Computed values

We ran rev-vdW-DF2 on (benzene)(1,3-cyclohexadiene)ruthenium adsorbed on bare W(110) (undissociated, 0.88 molecules/nm²) (remark: partly dissociated, with a bond stretched by over 18%) and found that its shortest Ru-W bond length between adsorbate and surface is 2.63 Å.